Calculated properties

* Ti3Au5 in P4/mmm, #123: mBEEF density of states within about 0.2 eV of the Fermi level 0.591 states/eV per atom, spin polarisation near the Fermi level 29.01 %, largest spin moment on one atom 0.809 μB
* MgScHf in I4mm, #107: HSEsol density of states within about 0.2 eV of the Fermi level 0.412 states/eV per atom, mean Fermi velocity 4.617 10⁵ m/s
* Mg4ZrAg5 in P4/mmm, #123, -0.5% biaxial strain in the (110) plane: r²SCAN+rVV10 density of states within about 0.2 eV of the Fermi level 0.458 states/eV per atom
* Hf4Co2Cu in R-3m, #166, -1.2% uniaxial strain along [0001]: r2SCAN density of states within about 0.2 eV of the Fermi level 0.896 states/eV per atom, energy relative to the unstrained cell 0.866 meV/atom, uniaxial stress, positive in tension -1.384 GPa
* Pt2AgCu3 in P4/mmm, #123: PBEsol density of states within about 0.2 eV of the Fermi level 0.527 states/eV per atom, shear modulus (Hill average) 60.53 GPa, Young's modulus (Hill average) 164.1 GPa, elastic constant C11 286.8 GPa, elastic constant C12 128.7 GPa, elastic constant C13 173.1 GPa
* Hf2Cu2PbSiAs2 in P-4m2, #115: HSE06 density of states within about 0.2 eV of the Fermi level 0.087 states/eV per atom
* BaCa2Zn2CdIn in R3m, #160: optB88-vdW density of states within about 0.2 eV of the Fermi level 0.762 states/eV per atom
* Ba4In in I4/m, #87: r²SCAN+SOC density of states within about 0.2 eV of the Fermi level 0.942 states/eV per atom
* HfTiNi2Si2 in Amm2, #38, -1.5% biaxial strain in the (001) plane: PBEsol density of states within about 0.2 eV of the Fermi level 0.615 states/eV per atom, energy relative to the unstrained cell 5.121 meV/atom, mean in-plane stress, positive in tension -3.849 GPa
* CaCuO2 in Cmmm, -3% biaxial strain in the (010) plane: OFR2 density of states within about 0.2 eV of the Fermi level 0.269 states/eV per atom
* SnSi8C in R3m, #160: GFN1-xTB (tight binding) density of states within about 0.2 eV of the Fermi level 0.222 states/eV per atom
* Fe2PtPd in Pmmm, #47: WC density of states within about 0.2 eV of the Fermi level 0.633 states/eV per atom, mean Fermi velocity 4.532 10⁵ m/s, spin polarisation near the Fermi level -43.41 %, largest spin moment on one atom 2.903 μB